Task: estimate the HSE06 result for magnesium incorporated on the indium sublattice in bixbyite In₂O₃ (charge 0, spin 1/2, on the In site with 6 O at a mean 2.19 Å, about C2 symmetry, nucleus: In with 6 O at 2.17 to 2.23 Å, 4.74 Å from the atom with the most spin, mean of 2 alike) (remark: a lower, rearranged state exists).
Answer: ¹¹⁵In nuclear quadrupole coupling constant 156 MHz, electric field gradient asymmetry parameter 0.26 and net unpaired spin inside the atomic Voronoi polyhedron 0.000 electrons